FeIrTe4 (P21/c); r2SCAN; net magnetic moment μ: 0.5 μB/atom
Co2AuAl3 (P4/mmm); r2SCAN; net magnetic moment μ: 0.3 μB/atom
Ba2MnGaS5 (Cmc21); r²SCAN+rVV10; net magnetic moment μ: 0.0 μB/atom
Zr3Co7Cu2 (R-3m); r2SCAN; net magnetic moment μ: 0.5 μB/atom
Co4RuGa5 (P4/mmm); r2SCAN; net magnetic moment μ: 0.0 μB/atom
NaTlFe2Br8 (C2/m); r²SCAN+U+rVV10; net magnetic moment μ: 0.0 μB/atom
CuNiO2 (C2/m); r²SCAN+U; net magnetic moment μ: 0.0 μB/atom
VSe2 (C2/m); r²SCAN+rVV10; net magnetic moment μ: 0.4 μB/atom
CeIn2GaI6 (R3); r²SCAN+U; net magnetic moment μ: 0.1 μB/atom
Na2VCl6 (P21/c); r²SCAN+U; net magnetic moment μ: 0.1 μB/atom
CeIClF (R3m); r²SCAN+rVV10; net magnetic moment μ: 0.0 μB/atom
Ce5N4F (C2/m); r2SCAN; net magnetic moment μ: 0.0 μB/atom
CoRhTe4 (P2/m); r²SCAN+rVV10; net magnetic moment μ: 0.0 μB/atom
Sr6Cr9O2S22 (R-3); r2SCAN; net magnetic moment μ: 0.5 μB/atom
K2U2ZrSe6 (C2/m); r²SCAN+rVV10; net magnetic moment μ: 0.5 μB/atom
AlMoSbO6 (P-31c); r2SCAN; net magnetic moment μ: 0.0 μB/atom
Ti5Ir (Cmmm); r2SCAN; net magnetic moment μ: 0.0 μB/atom
CsMnGa2(PO4)3·2H2O (C2/c); r²SCAN+U; net magnetic moment μ: 0.2 μB/atom
Fr2NaHgF6 (Fm-3m); r2SCAN; net magnetic moment μ: 0.1 μB/atom
NaCaFeAmO6 (F-43m); r²SCAN+U; net magnetic moment μ: 0.8 μB/atom
NaSn2VBr8 (P2/m); r²SCAN+U+rVV10; net magnetic moment μ: 0.0 μB/atom
Ni2Cu3 (R-3m); r2SCAN; net magnetic moment μ: 0.0 μB/atom
MnRh6Zn (P4/mmm); r2SCAN; net magnetic moment μ: 0.0 μB/atom
Hg2MnTa2Se6 (C2/m); r²SCAN+rVV10; net magnetic moment μ: 0.0 μB/atom